Crystal  System  Theory  Remark  Result
InMe3 adsorbed on TiN(111), with a full layer of NH in the places of the next N  molecularly adsorbed at 1.08 per nm²  r2SCAN+rVV10  an idealized termination  shortest bond from adsorbate In to surface N 2.55 Å; largest change in In-C bond length on adsorption 0.030 Å
β-phase Si3N4(0001) with 6.0 NH2 and 6.0 NH per square nanometre and InCl3 adsorbed on it  molecularly adsorbed at 0.67 per nm²  r2SCAN+rVV10  -  shortest bond from adsorbate In to surface N 2.18 Å; largest change in In-Cl bond length on adsorption 0.064 Å